First-principles data

PBEsol run on Ga4BNP4 (Cm) finished: E_form = -0.29 eV atom⁻¹
r²SCAN run on La2AuAl6Ge4 (R-3m) finished: E_form = -0.55 eV atom⁻¹
r²SCAN run on MnAl12 (Im-3), Si substituting for Mn, 1 in 4 finished: a-axis length = 7.447 Å, ⟨d⟩ from the doped site to its 12 NNs = 2.749 Å, lattice volume change on a per-atom basis = 1.316 %
r²SCAN run on Rb2Tl4TaNbSe8 (P-42m) finished: electron effective mass m* = 1.36 m_0
LDA run on WAl5 (P6322) finished: N(E) within ~0.4 eV of EF = 0.200 states/eV per atom
BEEF-vdW run on MgLa2Ni4Ge3 (P-4m2), neutral lanthanum-site vacancy, 30-atom cell, from the pure elements (remark: doubtful: it includes the strain energy of another functional's geometry) finished: formation energy E_f = 3.81 eV
PET-OMat-S (machine-learned potential) run on LaYO3 (P-6m2), neutral La vacancy, 45-atom cell, from the pure elements finished: formation energy E_f = 9.55 eV
r²SCAN run on ordered W0.8Mo0.2 (I4/m), (100) face, 3.5 Å film finished: calculated bandgap energy = 0.00 eV
PBEsol run on Cu5Ge (Cmmm), (100) face, 3.6 Å film finished: vacuum work function = 4.54 eV
SevenNet-0 (machine-learned potential) run on dicalcium germanate (Fddd) finished: Hill-averaged shear modulus GH = 40.65 GPa, Hill Young's modulus EH = 106.3 GPa, Hill-averaged Poisson ratio = 0.308, longitudinal acoustic velocity (polycrystalline average) = 6.412 km/s, polycrystalline shear wave velocity = 3.377 km/s, θD^el = 461.8 K
PBEsol run on Hf8C2N3 (C2/m), neutral nitrogen-site vacancy (site 1 of 2), 26-atom cell, from the pure elements finished: formation energy E_f = 3.59 eV
PBEsol run on SrAu2Ag2 (I4/mmm), (100) face, 6.2 Å film finished: surface energy = 0.92 J m⁻²
r²SCAN run on HfTi5Ga6 (Immm) finished: a-axis length = 3.995 Å, b-axis length = 7.952 Å, c = 12.01 Å, D_calc = 7.278 g/cm³, average nearest-neighbour interatomic distance = 2.779 Å, minimum distance between any two atoms = 2.758 Å
OFR2 run on Mg6CrMnO8 (P4/mmm), neutral O interstitial, 32-atom cell finished: N(E) within ~0.4 eV of EF = 0.052 states/eV per atom, DOS spin polarization near EF = 92.67 %, net spin magnetisation per cell = 16 μ_B, largest atomic spin magnetic moment = 4.357 μ_B
HSE06 run on ScNiGa4 (P21/m) finished: N(E) within ~0.4 eV of EF = 0.226 states/eV per atom
r²SCAN run on TiCrC2 (P63/mmc), neutral chromium-site vacancy, 32-atom cell, from the pure elements finished: formation energy E_f = 4.82 eV